Calculated properties

| Crystal | Functional | Remark | Grain boundary energy [J/m²] |
|---|---|---|---|
| the Σ51 (1 1 10)[1-10] symmetric tilt grain boundary in bcc Ta | RPBE | the same calculation in r2SCAN missed its lab check | 1.036 |
| Σ7 (111) twist grain boundary in diamond-cubic Ge | HSE06 | not checked against measurements; may depend on the cell's size | 0.506 |